Calculated properties

formula & symmetry & functional & intrinsic resistivity at 300 K [micro-ohm cm] \\
\hline
MgYZr2C & P4/mmm & r2SCAN meta-GGA & 46 \\